First-principles data

r2SCAN+rVV10 with HSE06 band edges predicts that Sn on In's site in zinc-blende InAs in F-43m (in the growth that favours it most) (remark: further charges may be stable) has a defect formation enthalpy with the Fermi energy at midgap of -0.27 eV.
r2SCAN with HSE06 band edges predicts that a Cr substitutional on Zr in Sr7Zr(BO3)6 in R-3 (under the most favorable growth conditions for the defect) has a defect formation enthalpy with the Fermi energy at midgap of -0.26 eV.